Computed values

With LDA on r2SCAN+rVV10 geometries, we obtain for Al in place of Hf paired with a vacancy of O at the 180° domain wall on (010) in polar orthorhombic (Pca21) HfO2 (with the tetragonal pattern kept and the polar layers in register, charge +1, defect at (0, 0, 0) and (-0.25, -0.25, -0.25) of the non-polar parent's cell, 3-fold O site, one defect per 53 Å² of wall, wall moving with oxygen staying in its cation tetrahedron) (remark: not checked against measurements; the defect partly reverses its neighbours; the wall slides freely from some places; only estimated from the clean wall's barrier; uncorrected for its images' field, which can attract the wall) a maximum cumulative energy rise as the domain wall passes the defect, easier direction of 1.192 eV and an overall migration barrier of the domain wall past the defect in the harder direction of 1.936 eV. Calculations on a pair of Mg and Hf atoms, each substituting for Al, at the 180° domain wall on the (10-10) plane of wurtzite AlN (IDB* zigzag inversion boundary, net charge 0 on the defect, crystal coordinates (0.333, 0.667, 0) and (-0.667, -0.333, 0) in the non-polar parent cell, defect density on the wall 1 per 93 Å², wall moving as a whole flat front) with PBEsol on r2SCAN+rVV10 geometries (remark: not checked against measurements) yield a maximum cumulative energy rise as the domain wall passes the defect, easier direction of 2.997 eV, an overall migration barrier of the domain wall past the defect in the harder direction of 3.077 eV and a ΔE‡ for motion of the undefected domain wall, same area of wall of 2.868 eV.